Calculated properties

Task: estimate the HSE06 on r2SCAN+rVV10 geometries result for a freestanding (111)-oriented nonpolar Pbcn ZrO2 thin film with a thickness of 3 cation layers (clean slab, indexed to a 5.0 × 5.6 × 5.2 Å bulk cell) (remark: not checked against measurements; the Pbcn crystal isn't quite a minimum; it may have no barrier to the lower form; only metastable; the k-mesh can miss a band edge).
Answer: ionisation energy (face with the higher vacuum level) 7.84 eV, ionisation energy (face with the lower vacuum level) 7.34 eV, electron affinity (face with the higher vacuum level) 2.89 eV, electron affinity (face with the lower vacuum level) 2.40 eV and calculated band gap (counting any surface states) 4.95 eV